Simulation summary

compound  symmetry  case  functional  remark  result
AgCd5  P-6m2  with the lattice vectors of Au5Ag  hybrid DFT (HSE06)  doubtful  density of states within about 0.2 eV of the Fermi level 0.214 states/eV per atom
Zn2PtBaSi  I4mm  -  DFT (LDA)  -  density of states within about 0.2 eV of the Fermi level 0.418 states/eV per atom
SnPd5Se2  I4/mmm  under biaxial strain of +1.5% in the (001) plane  GAM  -  density of states within about 0.2 eV of the Fermi level 0.491 states/eV per atom
AgZr  P-3m1  -  DFT (PBEsol)  -  density of states within about 0.2 eV of the Fermi level 0.884 states/eV per atom; Drude plasma energy (mean over directions) 4.520 eV; Drude plasma energy (in the basal plane) 4.795 eV; Drude plasma energy (along c) 3.913 eV; resistivity times mean free path, ρλ (mean over directions) 11.52 10⁻¹⁶ Ω m²; resistivity times mean free path, ρλ (in the basal plane) 9.968 10⁻¹⁶ Ω m²
BiIn3Te4  I4/mmm  -  DFT (PBEsol)  doubtful  density of states within about 0.2 eV of the Fermi level 0.545 states/eV per atom
Fr2WOCl5  I4mm  +2% biaxial strain in the (001) plane  optB86b-vdW  doubtful: the average over energy may be far from the value at the Fermi level itself, and can even change the other way  density of states within about 0.2 eV of the Fermi level 0.537 states/eV per atom
Ti3S2Se3Te  P3m1  sheared by +5.4% between the [11-20] and [1-100] axes  DFT (LDA)  -  density of states within about 0.2 eV of the Fermi level 0.384 states/eV per atom; energy relative to the unstrained cell 8.253 meV/atom; shear stress 2.298 GPa
Au2SnSb  R3m  -  MS1  -  density of states within about 0.2 eV of the Fermi level 0.445 states/eV per atom; mean Fermi velocity 9.833 10⁵ m/s